Calculated properties

r2SCAN+rVV10 gives a surface Ta atom (bonded to 5 N, and to N of the adsorbate; 0.5 Å below the adsorbate-free surface's top heavy atom) beside reacted SiMe3(NHSiMe3) (split into C3H10NSi (on Ta) and C3H9Si (on Ta)) on clean, distorted cubic TaN(100) surface (adsorbate coverage of 0.65 per nm²) (remark: the thin slab distorts; the surface is metastable, as it has a lower form; other products may be lower) a shortest Ta–N bond length of 2.18 Å, a longest Ta–N bond length of 2.34 Å and a Ta–N bond length to the adsorbate of 2.02 Å.